First-principles data

amorphous SiO2 with 4.1 OH per nm², C atom (in C8H11O2Si; bonded to H and 2 C; one of 5 alike) of the adsorbed product of the step O-H* + SiPh(OMe)3 → O-SiPh(OMe)2* + MeOH, coverage 0.69 per nm² by PBEsol ΔSCF on r2SCAN+rVV10 geometries (remark: its lab check passed, but had no case like this; one small patch, and a learned potential made the glass; the surface is metastable, as it has a lower form; the product may have lower forms) -> C 1s core-electron binding energy (CEBE) from the adsorbate-free substrate's vacuum level on a scale anchored to one measured line 289.81 eV